Simulation summary

Calculations on the (100) surface of Zn5S3Te2 (C2) (4.5 Å film) with DFT (r2SCAN) yield an ionisation energy of 6.2 eV.